Crystal & Symmetry & Theory & Result \\
\hline
bismuth scandium telluride (BiScTe3) & R3m, no. 160 & r²SCAN & crystallographic density D_x 6.33 g/cc; E_hull (compound itself excluded from the hull) 26 meV per atom; atomisation energy per atom 3.46 eV atom⁻¹ \\
AsInSe & C2/m, no. 12 & vdW-DF-cx & crystallographic density D_x 5.86 g/cc; E_hull (compound itself excluded from the hull) 63 meV per atom; DOS at the Fermi level 0.10 per eV per atom \\
barium magnesium silicide (Ba3MgSi8) & R32, no. 155 & r²SCAN & crystallographic density D_x 3.83 g/cc; E_hull (compound itself excluded from the hull) 89 meV per atom; atomisation energy per atom 4.04 eV atom⁻¹; DOS at the Fermi level 0.07 per eV per atom \\
scandium zinc antimonide (Sc5Zn2Sb) & I4/mcm, no. 140 & r²SCAN & crystallographic density D_x 4.68 g/cc; E_hull (compound itself excluded from the hull) 15 meV per atom; atomisation energy per atom 3.74 eV atom⁻¹; DOS at the Fermi level 0.70 per eV per atom \\
Sn5SbTe4 & I4/mmm & r2SCAN+rVV10 & crystallographic density D_x 6.56 g/cc; E_hull (compound itself excluded from the hull) 17 meV per atom; atomisation energy per atom 3.19 eV atom⁻¹; DOS at the Fermi level 0.24 per eV per atom \\
intermetallic Pt3Cd2In2 & R-3m, no. 166 & r²SCAN & crystallographic density D_x 12.87 g/cc; E_hull (compound itself excluded from the hull) 24 meV per atom; atomisation energy per atom 3.92 eV atom⁻¹; DOS at the Fermi level 0.23 per eV per atom \\
Y4Ni2GaGe4 & C2/m & r²SCAN & crystallographic density D_x 6.50 g/cc; E_hull (compound itself excluded from the hull) 12 meV per atom; atomisation energy per atom 4.86 eV atom⁻¹; DOS at the Fermi level 0.32 per eV per atom \\
lithium nickel rhodium fluoride (LiNiRhF6) & P4_2nm, no. 102 & r2SCAN+U & crystallographic density D_x 4.75 g/cc; E_hull (compound itself excluded from the hull) -13 meV per atom \\
scandium hafnium silicide (ScHf5Si4) & P4/m, no. 83 & r²SCAN & crystallographic density D_x 9.65 g/cc; E_hull (compound itself excluded from the hull) 26 meV per atom; atomisation energy per atom 6.30 eV atom⁻¹; DOS at the Fermi level 0.61 per eV per atom \\
intermetallic MnGa4 & Im-3m, no. 229 & r²SCAN & crystallographic density D_x 6.42 g/cc; E_hull (compound itself excluded from the hull) -36 meV per atom; atomisation energy per atom 3.06 eV atom⁻¹; DOS at the Fermi level 0.22 per eV per atom \\
P2S6Sr2 & P2_1/c, no. 14 & r²SCAN & crystallographic density D_x 2.94 g/cc; E_hull (compound itself excluded from the hull) -63 meV per atom; atomisation energy per atom 4.13 eV atom⁻¹ \\
copper gallium sulfide (Cu2GaS3) & Cc, no. 9 & HSE & crystallographic density D_x 4.36 g/cc; E_hull (compound itself excluded from the hull) 55 meV per atom \\
niobium nickel germanide (Nb4NiGe) & P4/mcc, no. 124 & r²SCAN & crystallographic density D_x 8.52 g/cc; E_hull (compound itself excluded from the hull) 38 meV per atom; atomisation energy per atom 6.01 eV atom⁻¹; DOS at the Fermi level 0.89 per eV per atom \\
ClMoO5PRb & P4/nmm, no. 129 & r2SCAN+U & crystallographic density D_x 3.43 g/cc; E_hull (compound itself excluded from the hull) -14 meV per atom \\
hexagonal FeInO3 & P63/mmc & r2SCAN+U & crystallographic density D_x 6.14 g/cc; E_hull (compound itself excluded from the hull) 11 meV per atom \\
Ca3Co4Ge4 & I-43m & r²SCAN & crystallographic density D_x 5.56 g/cc; E_hull (compound itself excluded from the hull) 19 meV per atom; atomisation energy per atom 4.13 eV atom⁻¹; DOS at the Fermi level 0.49 per eV per atom \\